PBEsol ΔSCF on r2SCAN+rVV10 geometries predicts that a surface O atom (bonded to Si, and to Si of the adsorbate; level with the adsorbate-free surface's top heavy atom) beside the adsorbed product of the step O-Si(SiCl3)Cl2* + NH3 → O-Si(SiCl3)Cl(NH2)* + HCl (earlier: Si2Cl6 binds at O-H and loses Cl as HCl; SiCl3 = trichlorosilyl) on α-cristobalite SiO₂(101) surface with 4.9 single silanol groups per nm² (coverage 0.61 per nm²) (remark: its lab check passed, but had no case like this; the product may have lower forms) has an O 1s BE (vs. E_vac of the adsorbate-free surface, one-point calibration to experiment) of 538.07 eV and a ΔE_B(O 1s) relative to the substrate line of 0.13 eV.